1. a-In–Ga–Zn–O with cation ratio In:Ga:Zn = 5:1:6, In atom (neighbours O at 2.06, 2.07, 2.11, 2.16 and 2.33 Å; nearest metal In at 3.02 Å; 4.61 Å from the defect) at an O vacancy holding one H (charge 0; as H on metal; the missing O was bonded to 1 In, 1 Ga and 1 Zn; nearest metals Zn at 1.7 Å, Ga at 1.8 Å, In at 2.3 Å, Zn at 3.4 Å and Zn at 3.5 Å): HSE06 on r2SCAN geometries (remark: a learned potential made the glass; it may ionize in a larger cell; this form is never the stable one in HSE06) integrated s spin density within the atom's PAW sphere 0.002 electrons, p component of the local spin magnetization in the PAW sphere 0.000 electrons, nd↑ − nd↓ in the atom's PAW sphere 0.000 electrons
2. a-In–Ga–Zn–O with cation ratio In:Ga:Zn = 1:1:2, O atom (neighbours Ga at 1.86 Å (which has 4 O), Ga at 1.89 Å (3 O), Zn at 1.91 Å (4 O); 3.02 Å from the defect) at an O vacancy holding one H (charge 0; as H on metal; the missing O was bonded to 1 In, 1 Ga and 1 Zn; nearest metals In at 2.0 Å, Zn at 2.2 Å, Ga at 2.4 Å, Zn at 3.1 Å and Zn at 3.2 Å): HSE06 on r2SCAN geometries (remark: a learned potential made the glass; it may ionize in a larger cell; this form is never the stable one in HSE06) integrated s spin density within the atom's PAW sphere 0.006 electrons, p component of the local spin magnetization in the PAW sphere 0.033 electrons
3. amorphous In-Ga-Zn oxide (In:Ga:Zn = 3:1:1), In atom (neighbours O at 2.07, 2.07, 2.11, 2.16 and 2.23 Å; nearest metal In at 3.21 Å; 4.39 Å from the defect) at an O vacancy with one H 2.4 Å away (charge 0; as H on metal; the missing O was bonded to 3 In and 1 Ga; the metals nearest to the vacant site are Ga at 1.6 Å, In at 2.3 Å, In at 2.5 Å, In at 3.6 Å and Ga at 3.8 Å): LAK on r2SCAN geometries (remark: a learned potential made the glass; it may ionize in a larger cell; this form is never the stable one in HSE06) integrated s spin density within the atom's PAW sphere 0.004 electrons, p component of the local spin magnetization in the PAW sphere 0.001 electrons, nd↑ − nd↓ in the atom's PAW sphere 0.001 electrons
4. amorphous Ga2O3, H atom (neighbours Ga at 1.52 Å (which has 4 O); nearest O at 2.35 and 2.52 Å) at an O vacancy with one H 2.5 Å away (charge 0; as H on metal; the missing O was bonded to 3 Ga; the metals nearest to the vacant site are Ga at 1.8 Å, Ga at 1.8 Å, Ga at 2.5 Å, Ga at 3.1 Å and Ga at 3.4 Å): LAK on r2SCAN geometries (remark: a learned potential made the glass; this form is never the stable one in HSE06) integrated s spin density within the atom's PAW sphere 0.008 electrons
5. amorphous InGaZnO4 of low density (5.24 g/cm³), O atom (neighbours Zn at 2.12 Å (which has 4 O), In at 2.12 Å (5 O), In at 2.16 Å (3 O), Zn at 2.27 Å (4 O); 2.98 Å from the defect) at an O vacancy holding one H (charge 0; as H on metal; the missing O was bonded to 1 In, 1 Ga and 1 Zn; nearest metals In at 1.5 Å, Ga at 1.8 Å, Zn at 2.2 Å, Zn at 3.4 Å and Zn at 3.5 Å): r2SCAN (remark: a learned potential made the glass; this form is never the stable one in HSE06) integrated s spin density within the atom's PAW sphere 0.006 electrons, p component of the local spin magnetization in the PAW sphere 0.037 electrons
6. amorphous In-Ga-Zn oxide (In:Ga:Zn = 1:3:6), In atom (neighbours O at 2.10, 2.11, 2.13, 2.21 and 2.29 Å; nearest metal Zn at 3.19 Å; 4.59 Å from the defect) at an O vacancy holding one H (charge 0; as H on metal; the missing O was bonded to 1 Ga and 3 Zn; nearest metals Zn at 1.5 Å, Zn at 1.9 Å, Zn at 2.3 Å, Ga at 2.5 Å and In at 3.6 Å): r2SCAN (remark: a learned potential made the glass; it may ionize in a larger cell; this form is never the stable one in HSE06) integrated s spin density within the atom's PAW sphere 0.006 electrons, p component of the local spin magnetization in the PAW sphere 0.004 electrons, nd↑ − nd↓ in the atom's PAW sphere 0.001 electrons
7. amorphous indium gallium oxide with an atomic In:Ga ratio of 1:2, In atom (neighbours O at 2.04, 2.04, 2.07 and 2.17 Å; nearest metal Ga at 3.10 Å; 4.2 Å from the defect) at an O vacancy holding one H (charge 0; as H on metal; the missing O was bonded to 1 In and 2 Ga; nearest metals Ga at 1.8 Å, In at 2.2 Å, Ga at 2.3 Å, Ga at 3.3 Å and Ga at 3.7 Å): r2SCAN (remark: a learned potential made the glass; this form is never the stable one in HSE06) integrated s spin density within the atom's PAW sphere 0.002 electrons, p component of the local spin magnetization in the PAW sphere 0.001 electrons, nd↑ − nd↓ in the atom's PAW sphere 0.000 electrons
8. amorphous gallium zinc oxide with an atomic Ga:Zn ratio of 1:1, Ga atom (neighbours O at 1.83, 1.85, 1.85 and 1.92 Å; nearest metal Zn at 2.71 Å; 7.12 Å from the defect) at an O vacancy holding one H (charge 0; as H on metal; the missing O was bonded to 2 Ga and 1 Zn; nearest metals Ga at 1.9 Å, Ga at 2.0 Å, Zn at 3.4 Å, Ga at 3.7 Å and Ga at 3.7 Å): r2SCAN (remark: a learned potential made the glass; this form is never the stable one in HSE06) integrated s spin density within the atom's PAW sphere 0.002 electrons, p component of the local spin magnetization in the PAW sphere 0.002 electrons, nd↑ − nd↓ in the atom's PAW sphere 0.001 electrons
9. amorphous indium zinc oxide with an atomic In:Zn ratio of 2:1, O atom (neighbours Zn at 1.97 Å (which has 4 O), In at 2.09 Å (3 O), In at 2.31 Å (6 O), In at 2.40 Å (5 O); 3.37 Å from the defect) at an O vacancy with one H 2.7 Å away (charge 0; as H on metal; the missing O was bonded to 3 In; the metals nearest to the vacant site are In at 1.7 Å, Zn at 2.4 Å, In at 2.5 Å, Zn at 2.5 Å and Zn at 3.2 Å): LAK on r2SCAN geometries (remark: a learned potential made the glass; the structure isn't a minimum in HSE06; it may ionize in a larger cell; this form is never the stable one in HSE06) integrated s spin density within the atom's PAW sphere 0.003 electrons, p component of the local spin magnetization in the PAW sphere 0.066 electrons
10. non-crystalline In2O3, H atom (neighbours In at 1.86 Å (which has 5 O), In at 1.93 Å (5 O); nearest O at 2.47 and 2.51 Å) at an O vacancy with one H 3.3 Å away (charge 0; as H on metal; the missing O was bonded to 3 In; the metals nearest to the vacant site are In at 1.6 Å, In at 2.1 Å, In at 2.4 Å, In at 3.1 Å and In at 3.8 Å): r2SCAN (remark: a learned potential made the glass; this form is never the stable one in HSE06) integrated s spin density within the atom's PAW sphere 0.003 electrons
11. amorphous In-Ga-Zn oxide (In:Ga:Zn = 2:1:1), In atom (neighbours O at 2.10, 2.17, 2.19, 2.25, 2.31 and 2.32 Å; nearest metal Ga at 3.24 Å; 5.18 Å from the defect) at an O vacancy holding one H (charge 0; as H on metal; the missing O was bonded to 1 In, 1 Ga and 1 Zn; nearest metals Ga at 1.7 Å, Zn at 1.9 Å, In at 2.5 Å, In at 3.7 Å and In at 3.9 Å): r2SCAN (remark: a learned potential made the glass; it may ionize in a larger cell; this form is never the stable one in HSE06) integrated s spin density within the atom's PAW sphere 0.006 electrons, p component of the local spin magnetization in the PAW sphere 0.003 electrons, nd↑ − nd↓ in the atom's PAW sphere 0.002 electrons
12. a-In–Ga–Zn–O with cation ratio In:Ga:Zn = 1:2:1, O atom (neighbours Ga at 1.86 Å (which has 4 O), Ga at 1.92 Å (3 O), Ga at 1.93 Å (4 O); 2.87 Å from the defect) at an O vacancy holding one H (charge 0; as H on metal; the missing O was bonded to 1 In and 2 Ga; nearest metals Ga at 1.8 Å, Ga at 2.3 Å, Ga at 3.1 Å, In at 3.4 Å and Ga at 3.5 Å): HSE06 on r2SCAN geometries (remark: a learned potential made the glass; this form is never the stable one in HSE06) integrated s spin density within the atom's PAW sphere 0.008 electrons, p component of the local spin magnetization in the PAW sphere 0.047 electrons
13. a-In–Ga–Zn–O with cation ratio In:Ga:Zn = 10:1:1, H atom (neighbours Ga at 1.64 Å (which has 4 O), In at 2.16 Å (5 O); nearest O at 2.61 and 2.66 Å) at an O vacancy holding one H (charge 0; as H on metal; the missing O was bonded to 3 In and 1 Ga; nearest metals Ga at 1.8 Å, In at 2.3 Å, In at 2.5 Å, In at 2.8 Å and In at 3.5 Å): HSE06 on r2SCAN geometries (remark: a learned potential made the glass; it may ionize in a larger cell; this form is never the stable one in HSE06) integrated s spin density within the atom's PAW sphere 0.005 electrons
14. a-In–Ga–Zn–O with cation ratio In:Ga:Zn = 1:4:1, In atom (neighbours O at 2.11, 2.20, 2.22, 2.25, 2.28 and 2.29 Å; nearest metal Ga at 3.28 Å; 6.25 Å from the defect) at an O vacancy with one H 4.3 Å away (charge 0; as H on metal; the missing O was bonded to 3 Ga; the metals nearest to the vacant site are Ga at 1.7 Å, Zn at 2.0 Å, In at 2.1 Å, Ga at 3.1 Å and Zn at 3.4 Å): r2SCAN (remark: a learned potential made the glass; this form is never the stable one in HSE06) integrated s spin density within the atom's PAW sphere 0.001 electrons, p component of the local spin magnetization in the PAW sphere 0.000 electrons, nd↑ − nd↓ in the atom's PAW sphere 0.000 electrons